NiGe2 (space group C2/m), under uniaxial strain of +1.5% in the [100] direction; r2SCAN; average DOS within approximately ±0.2 eV of the Fermi level 0.319 states/eV per atom; ΔE vs. the undeformed cell 1.409 meV per atom; axial stress under uniaxial loading (tensile positive) 2.093 GPa
stannite-type Cu2HgSnTe4, under uniaxial strain of -1.2% in the [001] direction; SOGGA; volume per atom 29.0 A^3/atom